First-principles data

triclinic Sn$_{15}$AuCsTe$_{15}$ (P1, no. 1) | r²SCAN | volume: 33.5 Å³ per atom
Er5Rh2B8 (Immm) | r²SCAN | density: 9.66 g/cm³ | energy above competing phases: 133 meV/atom | states at Fermi level: 0.35 per eV per atom
rhombohedral Pd$_5$Ba$_6$ (R$\bar{3}$, no. 148), (10$\bar{1}$4)-oriented surface | r²SCAN | work function: 2.21 eV
tetragonal In$_8$Zn$_5$HgPbSe$_{20}$ (I$\bar{4}$, no. 82) | r2SCAN+rVV10 | density: 5.71 g/cm³ | energy above competing phases: 40 meV/atom | cohesive energy: 3.15 eV/atom
2H-niobium disulphide (P6$_3$/mmc, no. 194) | r2SCAN+rVV10 | magnetic moment: 0.00 μB per atom
orthorhombic NiZnBa$_2$O$_5$ (Amm2, no. 38) | r²SCAN | density: 6.03 g/cm³ | energy above competing phases: 72 meV/atom | cohesive energy: 4.73 eV/atom
V6O13 (C2/m), neutral O vacancy, O-rich | r²SCAN | formation energy: 2.90 eV
monoclinic Li$_4$NiP$_2$O$_8$ (P2$_1$/c, no. 14) | r2SCAN+U (remark: the magnetic order is undecided) | largest atomic moment: 1.69 μB | magnetisation: 0.00 T | lead of parallel spins over the best other order: 0.0 meV per magnetic atom
trigonal ZnLaSbTe (P$\bar{3}$m1, no. 164) | r2SCAN+rVV10 | magnetic moment: 0.00 μB per atom
rhombohedral Ta$_2$BS$_2$ (R$\bar{3}$m, no. 166) | r2SCAN+rVV10 | volume: 16.3 Å³ per atom
Cd3AsI2Br (Pm) | r2SCAN+rVV10 | formation energy: -0.56 eV per atom
monoclinic Cu$_2$Si$_3$O$_7$ (P2$_1$/m, no. 11) | r2SCAN+U+rVV10 | formation energy: -2.39 eV per atom